{"compound": "Tb5Al4C6H2", "space_group": "R-3m", "method": "r2SCAN", "mean surface energy of the equilibrium shape [J/m²]": 0.88, "share of the equilibrium shape on its main form of face [%]": 51, "flatness of the equilibrium shape": 2.45, "elongation of the equilibrium shape": 1, "formation energy of a 5 nm particle [eV per atom]": -0.395}
{"compound": "BaZnF4 (barium zinc fluoride)", "space_group": "Cmc2_1, #36", "method": "r2SCAN", "mean surface energy of the equilibrium shape [J/m²]": 0.51, "share of the equilibrium shape on its main form of face [%]": 43, "flatness of the equilibrium shape": 1.43, "elongation of the equilibrium shape": 1.33, "formation energy of a 5 nm particle [eV per atom]": -3.342}